DFT results

WC run on ordered Sr0.5Ca0.5Cd2Sb2 in P-3m1, no. 164, biaxially strained by +1% in the (0001) plane (remark: doubtful: it includes the strain energy of another functional's geometry) finished: energy relative to the unstrained structure = 1.701 meV per atom
PBEsol run on HfMoCN in P3m1, no. 156, biaxially strained by -1.2% in the (0001) plane finished: density of states N(E) averaged over approximately E_F ± 0.2 eV = 0.701 states/eV per atom, Fermi velocity averaged over the Fermi surface = 3.226 10⁵ m/s, energy relative to the unstrained structure = 3.606 meV per atom, half-trace of the in-plane stress tensor (compression negative) = -4.419 GPa